| Compound | Symmetry | Case | Functional | Net magnetic moment [μB per atom] |
|---|---|---|---|---|
| Li2NiIn | F-43m | on the lattice of Li2PtIn | vdW-DF-cx | 0.0 |
| Ni6PtPd | Fm-3m | - | DFT (r2SCAN) | 0.7 |
| LuCr2AlO6 | R3 | - | HSEsol | 0.6 |
| MnSe | P-3m1 | +2% biaxial strain in the (0001) plane, other dimensions held | LDA (VWN) | 0.0 |